Compound  Space group  Functional  Remark  Energy of mixing ΔE_mix (reference states: CrTiHfN3 and CrNbHfN3, both in space group Imm2) [meV atom⁻¹]
Hf2NbTiCr2N6  C2  DFT-PBEsol  doubtful: the cell and its end members may not have kept one structure  0.213